DFT results

PBEsol ΔSCF on HSE06 geometries run on 4H-SiC(11̄00) with an overlayer of SiO₂, O atom (bonded to 1 C at 1.18 Å; bonded to the added C; 2.0 Å into the amorphous SiO2 from the interface) at interstitial C (charge -1; spin moment 1 μB; 1.1 Å into the amorphous SiO2 from the interface) in a stack (remark: atoms' shifts narrowly missed their lab check; one small model of the interface; includes a wider rearrangement of the stack; atoms move off their sites) finished: ΔE_init(O 1s) relative to the mean binding energy inside defect-free a-SiO₂ = 0.40 eV, final-state contribution to the O 1s core-level shift relative to the mean line inside defect-free amorphous SiO₂ = -1.19 eV
r2SCAN ΔSCF on r2SCAN+rVV10 geometries run on hydroxylated hexagonal La2O3(0001), with 10.0 OH per nm², O atom (in C8H20N2OTa; bonded to H and Ta; accepting an H bond from O) of the adsorbed product of the step O-Ta(NtBu)(NEt2)2* + H2O → O-Ta(NtBu)(NEt2)(OH)* + HNEt2 (earlier: Ta(NtBu)(NEt2)3 binds at O-H and loses NEt2 as HNEt2), coverage 0.83 per nm² (remark: its lab check passed, but had no case like this; one of several forms of this termination; the surface is metastable, as it has a lower form; the substrate's O line converged slowly; the product may have lower forms) finished: initial-state component of the O 1s binding energy shift with respect to the substrate line = 1.77 eV